First-principles data

Calculations on interstitial O in amorphous InGaZnO4 (at a site where it rests at charge 0 as a peroxide ion, with O bonded to In at 2.16 Å, In at 2.40 Å, and O bonded to Ga at 1.86 Å, In at 2.24 Å) with DFT-r2SCAN (remark: a learned potential made the glass; not checked against measurements, and a related check on crystals missed; a single hole may be bound too weakly; one site in one model) yield a transition level below conduction band (-1/-2) of 0.88 eV and a transition level above valence band (-1/-2) of 0.38 eV.